At the PBEsol level, Nb_1 on Al(100) (remark: the same calculation in r2SCAN+rVV10 missed its lab check on metal adatoms; the adatom is metastable, as it's lower once it enters or rearranges the surface; functionals disagree on its spin) shows an adatom adsorption energy E_ads (gas-phase atom as zero, negative if bound) of -5.402 eV.